DFT results

Crystal; Case; Method; Remark; Distance between the attacked P and the leaving O [Å]; Distance between the attacked P and the attacking H of the molecule [Å]; d(H_attacking–H_transferred) [Å]; Distance d(O–H) between the leaving and transferred atoms [Å]
P-doped amorphous SiO2 (PSG) with eight Si atoms for every P atom (simulation cell Si32P4O74); reaction P-O + H2 → P-H + H-O of one molecule with one P-O bond, initial state with the molecule next to a single representative bond, d(P–O) = 1.57 Å, ∠P–O–Si = 153°, attacked P bonded to 4 O, leaving O to 1 P + 1 Si; r2SCAN+rVV10; the glass is a bond-switching model; 1.57; 3.73; 0.75; 4.82